Simulation summary

Crystal & Space group & System & lab value & Theory & Remark & Result \\
\hline
marcasite-type RuP2 & Pnnm & - & - & HSE06 & - & magnetization M 0.00 μB/atom \\
Al2SbAs & I-42d & (103) surface & - & r²SCAN & - & γ$_{surf}$ 0.88 J m-2 \\
NbMnPd6 & P4/mmm & - & - & r²SCAN & the magnetic order is undecided & largest site-resolved magnetic moment 4.28 μ_B; net magnetization 0.45 T; magnitude of the spin polarization at the Fermi level 16 %; energetic preference for ferromagnetism over the lowest-lying alternative ordering 2 meV per magnetic atom \\
Al2Sn2S5 & Pna21 & - & - & r²SCAN & - & magnetization M 0.00 μB/atom \\
LiNbO3-type ZnTiO3 & R3c & - & ZnTiO3 (R-3): band gap = 3.1 eV & HSE06 & - & computed lowest direct bandgap 4.62 eV \\
Ba5Ag2Bi & I4/mcm & - & - & r²SCAN & - & ρ$_{calc}$ 5.59 g/cm³; energy above the lowest-energy combination of other phases 24 meV/atom; cohesion energy 2.77 eV per atom; Fermi-level density of states 0.54 per eV per atom \\
Mg$_2$BaO$_3$ & #36 & - & - & r²SCAN & - & bulk modulus B 94 GPa \\
LaSrO$_2$Br & #63 & - & - & perturbation theory (r²SCAN) & - & electronic contribution to the dielectric constant as entered in AMSET 3.6 \\